DFT results

1. CdSiS<sub>3</sub>, atomically thin sheet: rev-vdW-DF2 formation energy from the elements -0.33 eV per atom
2. Pb<sub>3</sub>Mg<sub>3</sub>S<sub>2</sub>Se<sub>4</sub> (P4mm): GGA-PBE formation energy from the elements -0.83 eV per atom
3. SnGeSeTe (Pmc2<sub>1</sub>): rev-vdW-DF2 formation energy from the elements -0.26 eV per atom
4. TaVS<sub>5</sub> (I4mm): GGA-PBE (remark: doubtful: it includes the strain energy of another functional's geometry) formation energy from the elements -0.42 eV per atom
5. Sc<sub>2</sub>MgCdGa<sub>2</sub>O<sub>8</sub> (Pm): GGA-PBEsol formation energy from the elements -2.52 eV per atom
6. WSSe (P3m1): PET-OMAD-S (machine-learned potential) (remark: doubtful: it includes the strain energy of another functional's geometry) formation energy from the elements -0.74 eV per atom
7. LaNi<sub>2</sub>Ge<sub>2</sub> (I4/mmm): GGA-PBE formation energy from the elements -0.65 eV per atom
8. InLiO (P4/mmm): GGA-PBEsol formation energy from the elements -1.17 eV per atom
9. PtSn4 (Ccce): PET-MAD-S 1.6 (machine-learned potential) formation energy from the elements -0.22 eV per atom
10. Hf<sub>2</sub>NbN<sub>3</sub> (P-3m1): GGA-PBE (remark: doubtful: it includes the strain energy of another functional's geometry) formation energy from the elements -1.56 eV per atom
11. In4Al2As5Sb (Cm): PET-OMAD-S (machine-learned potential) formation energy from the elements -0.23 eV per atom
12. Ru<sub>2</sub>GeSi (Fm-3m): LDA formation energy from the elements -0.46 eV per atom